Computed values

According to r2SCAN+rVV10, Ni7Cu in Fm-3m, cubic (same cell size and shape as Pd7Cu) (remark: doubtful) has a density of states within about 0.2 eV of the Fermi level of 1.459 states/eV per atom. At the AM05 level, Zr2TiCu in P4/mmm, tetragonal shows a density of states within about 0.2 eV of the Fermi level of 0.832 states/eV per atom and a mean Fermi velocity of 2.901 10⁵ m/s. At the PBEsol level, CrMoPd8 in P4/m, tetragonal (same cell size and shape as CrMoNi8) shows a density of states within about 0.2 eV of the Fermi level of 0.657 states/eV per atom. At the HSE06 level, AgCuAl in Ama2, orthorhombic shows a density of states within about 0.2 eV of the Fermi level of 0.234 states/eV per atom.